crystal, symmetry, case, functional, remark, result, observed
In3P2As(11-20) surface, #156, 6.4 Å slab, DFT (PBE), -, calculated E_g (direct) 0.923 eV, -
Hg2MgS2Se, I-4m2, "(100) surface, 6.3 Å film", DFT (PBEsol), -, average distance from each atom to its closest neighbor 2.487 angstrom; film thickness (nucleus to nucleus) 4.710 angstrom; shortest interatomic contact 2.390 angstrom, -
LuGaO3, #12, -, PBE+D3(BJ), doubtful: it includes the strain energy of another functional's geometry, formation energy from the elements -2.73 eV/atom, -
InGa3As2Sb2, #156, "beryllium incorporated on the gallium sublattice (site 3 of 3), +1.6% (0001) epitaxial strain, dopant fraction 1/12", DFT (PBE), -, unit-cell parameter a 4.360 angstrom; c-axis lattice parameter 14.07 angstrom; average nearest-neighbor distance at the 4-coordinate dopant site 2.483 angstrom; change in cell volume per atom -0.495 %, -
SrLa(11-20) surface, #187, 11.6 Å slab, optB88-vdW, -, electronic DOS in a window of about ±0.2 eV centered on the Fermi energy 1.781 states/eV per atom, -
Sn2SSe, Pmn21, "(100) surface, 8.2 Å film", SevenNet-0 (machine-learned potential), -, surface energy σ 0.20 J m-2, -
cubic magnesium germanide, -, -, PBEsol+D3(BJ), -, mean atomic volume 20.7 Å3/atom, -
Ti2AuCu, P4mm, -, DFT (PBEsol), -, electronic DOS in a window of about ±0.4 eV centered on the Fermi energy 0.588 states/eV per atom, -
alpha-tungsten diphosphide(100) surface, -, 14.8 Å slab, RPBE, -, work function φ 4.54 eV, -
rutile SnO2, P42/mnm, "(100) surface, 4.8 Å film", r2SCAN meta-GGA, -, electron affinity (EA) 6.21 eV, SnO2 (P42/mnm): electron affinity 4.8 eV
zinc oxide(100) surface, #136, 8.4 Å slab, DFT (PBE), -, surface energy σ 0.56 J m-2, -
TiGeSi(001) surface, #15, 6.5 Å slab, DFT-LDA, -, work function φ 4.20 eV, -